{"compound": "V3GaC2", "space_group": "P6_3/mmc, hexagonal", "method": "r2SCAN", "remark": "metallic, and in good metals electrons carry most of the heat", "electronic thermal conductivity from the Wiedemann–Franz law at room temperature [W/m-K]": 26, "B/G": 1.42, "longitudinal sound velocity [km s⁻¹]": 8.14, "transverse elastic wave velocity vt [km s⁻¹]": 4.90, "Debye sound velocity vD [km s⁻¹]": 5.42, "ΘD [K]": 730, "theoretical minimum κL [W/m-K]": 2.0}